Simulation summary

1. NbMoAgAl5 (Pmm2): MACE-MPA-0 (machine-learned potential) formation energy -0.3 eV per atom